Computed values

According to rev-vdW-DF2, ZrI₃ [P6₃/mcm] (remark: has imaginary modes) has a shortest I-Zr distance of 2.915 Å and a shortest Zr-Zr distance of 3.269 Å.